Within PBE+D3(BJ), trigonal HfSSe (P-3m1) (at 8 GPa) is found to have a lattice constant a of 3.528 Å, a lattice constant c of 11.05 Å, a density of 8.074 g/cm³, a mean distance to the nearest neighbour of 2.561 Å, a shortest distance from S to its first shell of neighbours of 2.510 Å and a longest distance from S to its first shell of neighbours of 2.510 Å. Experiment gives HfSSe (CdI2 type, P-3m1) at ambient pressure a = 3.694 Å.
rhombohedral PbSnCTe (R3m) (+2% uniaxial strain along [11-20]) was studied in rev-vdW-DF2, where its lattice constant a equals 3.502 Å, its lattice constant c equals 28.10 Å, its density equals 7.646 g/cm³, its mean distance to the nearest neighbour equals 2.398 Å, its shortest distance from Pb to its first shell of neighbours equals 2.409 Å and its longest distance from Pb to its first shell of neighbours equals 2.409 Å.
monoclinic PtSTe (P21/m) was studied in PBE+D3(BJ), where its lattice constant a equals 4.933 Å, its lattice constant b equals 3.842 Å, its lattice constant c equals 6.605 Å, its density equals 9.415 g/cm³ and its mean distance to the nearest neighbour equals 2.500 Å.
Within PBEsol, orthorhombic K4PbI6 (Pbam) (+2% uniaxial strain along [001]) is found to have a lattice constant a of 9.877 Å, a lattice constant b of 19.83 Å, a lattice constant c of 4.600 Å, a density of 4.146 g/cm³, a mean distance to the nearest neighbour of 3.353 Å and a shortest distance from Pb to its first shell of neighbours of 3.215 Å.
Within PBEsol, orthorhombic Lu4PdGe8 (Pmm2) (at 10 GPa) is found to have a lattice constant a of 3.793 Å, a lattice constant b of 3.855 Å, a lattice constant c of 15.44 Å, a density of 10.20 g/cm³, a mean distance to the nearest neighbour of 2.605 Å and a shortest distance from Pd to its first shell of neighbours of 2.353 Å.
Within PBEsol, hexagonal LaPd2 (P6/mmm) (+1% biaxial strain in the (0001) plane) is found to have a lattice constant a of 4.528 Å, a lattice constant c of 3.681 Å, a density of 8.936 g/cm³, a mean distance to the nearest neighbour of 2.809 Å, a shortest distance from La to its first shell of neighbours of 3.197 Å and a longest distance from La to its first shell of neighbours of 3.197 Å.
Within PBE+D3(BJ), monoclinic LaYC2I2 (Cm) is found to have a lattice constant a of 7.386 Å, a lattice constant b of 3.969 Å, a lattice constant c of 10.55 Å, a density of 5.441 g/cm³, a mean distance to the nearest neighbour of 2.301 Å and a β of the conventional cell of 93.55 °.
Within PBEsol, tetragonal NbZrO4 (P-4m2) (+2.4% biaxial strain in the (001) plane) is found to have a lattice constant a of 3.644 Å, a lattice constant c of 5.004 Å, a density of 6.201 g/cm³, a mean distance to the nearest neighbour of 2.082 Å, a shortest distance from Zr to its first shell of neighbours of 2.098 Å and a longest distance from Zr to its first shell of neighbours of 2.098 Å.